* Heusler Fe₂VAl, C at an interstitial site: DFT-r2SCAN effective volume of one added carbon atom 9.3 Å³, total magnetic moment of the cell with one extra C atom relative to the pristine cell 0.11 μB
* Tm6Ni16Zn7 (Fm-3m), interstitial C: DFT-r2SCAN (remark: 4f moments left out) effective volume of one added carbon atom -1.4 Å³, total magnetic moment of the cell with one extra C atom relative to the pristine cell 0.00 μB